Calculated properties

Formula & Symmetry & Case & Method & Result \\
\hline
ZnGeN$_{2}$ & R3m & - & PET-OMAD-S+D3(BJ) (machine-learned potential) & lowest Γ-point phonon frequency excluding acoustic modes (imaginary reported as negative) 118.2 cm^-1 \\
orthorhombic RuB$_{2}$ & - & (001) in-plane biaxial strain of +2.4% & r2SCAN & DOS within ~0.2 eV of E$_{F}$ 0.191 states/eV per atom; E(ε) − E(0) 19.20 meV atom⁻¹; avg. in-plane stress (+ = tension) 13.69 GPa \\